isolated O adatom on clean wurtzite ZnO(10$\bar{1}$0); transition-state theory on PBEsol with r2SCAN+rVV10's prefactor (remark: the same calculation in r2SCAN+rVV10 missed its lab check on barriers; the search for paths was incomplete; a saddle lies slightly off the traced path; assumes that the spin changes freely along the path); hop frequency per pathway in the second easiest direction at 25 °C: 0.42 s⁻¹; hop frequency per pathway in the second easiest direction at 100 °C: 270 s⁻¹; hop frequency per pathway in the second easiest direction at 250 °C: 450000 s⁻¹; hop frequency per pathway in the second easiest direction at 400 °C: 2.8e+07 s⁻¹
lone S ad-atom directly on InP(110), with no layer in between; transition-state theory on HSE06//r2SCAN+rVV10 with r2SCAN+rVV10's prefactor (remark: the same calculation in r2SCAN+rVV10 missed its lab check on barriers; probably depends on the cell's size); hop frequency per pathway in the second easiest direction at 25 °C: 2.5e-06 s⁻¹; hop frequency per pathway in the second easiest direction at 100 °C: 0.011 s⁻¹; hop frequency per pathway in the second easiest direction at 250 °C: 170 s⁻¹; hop frequency per pathway in the second easiest direction at 400 °C: 35000 s⁻¹